## *SiI3N(C(CH3)(NCH3))(CH3) → *Me-amd + *SiI3 on CoSi2(111) (Si-term.), Me-amd: N,N'-dimethylacetamidinate
optB88-vdW//rev-vdW-DF2 results
remark: not checked against measurements; a lower, chelated state may have been missed
ΔE of reaction with adsorbates at infinite separation: -1.44 eV

## MoCl5(ads) → MoCl4(ads) + Cl(ads) on Mo(110) at an O precoverage of 10.7 nm⁻², 1.12 nm² cell
r²SCAN+rVV10//rev-vdW-DF2 results
remark: this method puts whole depositions too far uphill; the layer rearranges into a higher form than its reference, and a lower one may exist; it may split as it lands; a ligand has nearly left the adsorbed molecule; the layer has a lower arrangement that the search missed
ΔE of reaction with adsorbates at infinite separation: -1.71 eV

## Ti(NH3)I4(ad) → Ti(NH2)(HI)I3(ad) on TiN(100) (N/Ti-terminated)
optB88-vdW//rev-vdW-DF2 results
remark: this method puts whole depositions too far uphill; a pose with a barely broken bond is lower
ΔE of reaction with adsorbates at infinite separation: 2.18 eV

## amorphous Al2O3 with 7.2 OH per nm², reaction MoO2Br2 → MoO2Br* + Br* at a full inhibitor layer of acetylacetone (enol) (bound by Hacac + OH* → C5H7O2* + H2O; 3.6 per nm²), less one molecule per cell,, 1.11 nm² cell
ωB97M-V//r²SCAN+rVV10 results
remark: not checked against measurements; a product has no bond to the surface, and might desorb; one patch of a glass that a learned potential made; the slab has a lower form
reaction energy with the products still adsorbed, referenced to the separated reactants: -1.26 eV

## loss of one H atom from adsorbed CH3CHCH2 to the Rh(111) surface, leaving CH2CHCH2* and H*, at a CO precoverage of 9.9 per nm², 1.01 nm² cell
optB88-vdW//rev-vdW-DF2 results
remark: not checked against measurements
ΔE of reaction with adsorbates at infinite separation: -0.17 eV

## SiHCH2CHCH2* → SiCH2CHCH2* + H* on Co/Si-terminated CoSi(100)
rev-vdW-DF2 results
remark: not checked against measurements
ΔE of reaction with adsorbates at infinite separation: 0.24 eV

## bond scission of adsorbed CH2CHCH that gives CH2CHC* and H* on ruthenium (0001)
rev-vdW-DF2 results
remark: not checked against measurements
ΔE of reaction with adsorbates at infinite separation: -0.35 eV

## hydroxylated monoclinic ZrO2(-111), with 4.5 bridging OH per nm², reaction Hf(MeCp)2Me(OMe) → Hf(MeCp)2(OMe)* + Me* (Hf(MeCp)2Me(OMe) = methoxo(methyl)bis(methylcyclopentadienyl)hafnium), 1.33 nm² cell
r²SCAN+rVV10 results
remark: not checked against measurements
reaction energy with the products still adsorbed, referenced to the separated reactants: -1.45 eV

## Ir(111) at a terrace loading of 1.0 F/nm², etch step *Ir + *F → IrF(g) (the Ir is an adatom, and takes F from the terrace), 1.02 nm² cell
RPBE//r²SCAN+rVV10 results
remark: not checked against measurements; another form of the site takes a further ligand with no barrier; its electronic state is in doubt
reaction energy with the products still adsorbed: -0.08 eV
E(adsorbed product, lowest form found) − E(reactant state): -1.54 eV

## reaction Ta((CH3)3CN)N* → Ta((CH3)3CN)* + N* on N-terminated ε-TaN(10-11)
RPBE//rev-vdW-DF2 results
remark: this method puts whole depositions too far uphill
ΔE of reaction with adsorbates at infinite separation: 0.95 eV

## reaction SiH3CH3* → CH3* + SiH3* on Si-terminated IrSi(011) (axes b < a < c) precovered with 3.2 (Cp) per nm², 1.57 nm² cell
rev-vdW-DF2 results
remark: not checked against measurements
ΔE of reaction with adsorbates at infinite separation: -1.26 eV

## methylated a-SiO2 representing SiOCH, with surface densities of 2.8 nm⁻² for Si-CH3 and 1.4 nm⁻² for OH, reaction O-H* + RuCpEt(CO)2 → O-RuEt(CO)2* + CpH (RuCpEt(CO)2 = dicarbonyl(cyclopentadienyl)(ethyl)ruthenium), 1.45 nm² cell
HSE06-D3(BJ)//r²SCAN+rVV10 results
remark: not checked against measurements; one patch of a glass that a learned potential made; the slab may have a lower form
reaction energy with the products still adsorbed, referenced to the separated reactants: 0.16 eV
ΔE_r for non-interacting reactants going to non-interacting products: 1.18 eV
desorption energy of the gaseous by-product: 1.02 eV

## amorphous TiO2 with 4.1 OH per nm², reaction [C6H6N]* + TiCl4 → Cl* + [C6H6N]TiCl3 at a full inhibitor layer of aniline (bound by aniline + OH* → C6H6N* + H2O; 2.7 per nm²), less one molecule per cell,, 1.46 nm² cell
rev-vdW-DF2//r²SCAN+rVV10 results
remark: not checked against measurements; one patch of a glass that a learned potential made
ΔE_r for non-interacting reactants going to non-interacting products: -0.02 eV

## dissociation of adsorbed Mo(OH) into adsorbed Mo and adsorbed OH on the Si-terminated (112) surface of tetragonal MoSi2
r²SCAN+rVV10//rev-vdW-DF2 results
remark: this method puts whole depositions too far uphill
ΔE of reaction with adsorbates at infinite separation: 0.13 eV

## the reaction Al(C2H5)3F* → Al(C2H5)2F* + C2H5* on Al-terminated γ-TiAl(110)
RPBE//rev-vdW-DF2 results
remark: this method puts whole depositions too far uphill
ΔE of reaction with adsorbates at infinite separation: -0.17 eV

## elementary step CH3Br* → CH3* + Br* over the silicon-terminated (021) facet of C49-phase TiSi2 (axis convention a < c < b)
RPBE//rev-vdW-DF2 results
remark: not checked against measurements
ΔE of reaction with adsorbates at infinite separation: -1.96 eV